Compound	Symmetry	System	Method	Remark	Result
ordered Rb1.5K0.5ZnGe	Pm, No. 6	Ba substituting for Rb (site 3 of 3), 1/12 substitution	r2SCAN+rVV10	-	ΔE_sub -0.30 eV
weberite calcium pyroantimonate	-	Sn substituting for Sb (site 1 of 2), 1/8 substitution	TASK	-	net μ_spin per cell 1 Bohr magnetons; maximum site-projected spin moment 0.240 Bohr magnetons
BaTlAs	P3m1	Zn substituting for Tl, 1 in 9	DFT-HSE06	-	computed highest occupied to lowest unoccupied eigenvalue gap 0.000 eV
Pb8Se3S5	P2/m	-	vdW-DF3-opt1	-	computed electronic band gap 0.34 eV
Ba1 Cu2 S2	I4/mmm, No. 139	-	DFT-HSE06	-	computed highest occupied to lowest unoccupied eigenvalue gap 1.469 eV
1T-hafnium(IV) telluride	-	Br substituting for Te, 1/18 substitution	r2SCAN+SOC	doubtful: it includes the strain energy of another functional's geometry	ΔE_sub -0.60 eV
(001) Au1 P1 Sr1 surface	P213, No. 198	13.1 Å thick	rev-vdW-DF2	doubtful: the gap is so narrow that the bands may be crossed or inverted	computed min. direct gap 0.519 eV
CaIr2RhAl4	R-3m	-	DFT-r2SCAN	-	mean atomic volume 16.7 Å³ per atom